DFT results

| compound | system | theory | remark | isotropic hf interaction constant a of ⁶⁹Ga [MHz] | ⁶⁹Ga anisotropic hyperfine parameter b (A∥ = a + 2b) [MHz] |
|---|---|---|---|---|---|
| wurtzite gallium mononitride | O incorporated on the N sublattice adjacent to a vacant N site, charge +1, spin 1/2, about Cs symmetry, nucleus: Ga with 3 N at 1.94 to 1.97 Å, 3.12 Å from the atom with the most spin, mean of 2 alike | PBEsol on HSE06 geometries | the isotropic part lacks core polarization | 613 | 28.0 |